monoclinic Al5Cu6 (C2/c), +3% biaxial strain in the (001) plane, other dimensions held
functional: GGA-PBEsol
remark: doubtful
strain-induced change in total energy: 18.01 meV atom⁻¹

monoclinic HZO (P21/m), -2% biaxial strain in the (001) plane
functional: GGA-PBEsol
unit-cell parameter a: 5.050 angstrom
unit-cell edge length b: 3.499 angstrom
c lattice constant: 7.253 angstrom
density ρ: 8.647 g/cm^3
nearest-neighbor distance averaged over all atoms: 2.065 angstrom
minimum first-shell distance around Hf: 2.051 angstrom

hexagonal diamond silicon (P63/mmc)
functional: GFN1-xTB (tight binding)
remark: doubtful
effective mass of electrons: 0.34 mₑ
measured: Si (phase not stated): electron mass 0.19 m_e (light electrons (smaller of two masses))

InVNAs (P3m1)
functional: GGA-PBE
calculated energy band gap: 0.0 eV

Au2Pb (Fd-3m), +2% biaxial strain in the (001) plane, other dimensions held
functional: GGA-PBEsol
nearest-neighbor distance averaged over all atoms: 2.996 angstrom
minimum first-shell distance around Au: 2.839 angstrom
distance from gold to the furthest atom in its first coordination sphere: 2.867 angstrom

orthorhombic CdHgTe2 (Pmn21)
functional: PET-MAD-S 1.6 (machine-learned potential)
V/N: 35 A^3/atom

rhombohedral InN5Sc4 (R-3m)
functional: GGA-PBE
remark: doubtful: it includes the strain energy of another functional's geometry
E_form: -1.5 eV atom⁻¹

orthorhombic Ga2InN3 (Imm2)
functional: GGA-PBE
calculated energy band gap: 0.7 eV

rhombohedral AlGaMgO4 (R3m)
functional: GGA-PBE
effective mass of electrons: 0.30 mₑ

orthorhombic AsBaMnPb (Imm2)
functional: r²SCAN
magnetization M: 0.0 μB per atom

FeNi2B3 (C2/m)
functional: GGA-PBE
V/N: 8 A^3/atom

Co5Ni (P2/m), +1.5% biaxial strain in the (001) plane, other dimensions held
functional: CHGNet 0.3.0 (machine-learned potential)
strain-induced change in total energy: 4.684 meV atom⁻¹
average in-plane stress (σxx + σyy)/2 (tensile > 0): 4.943 GPa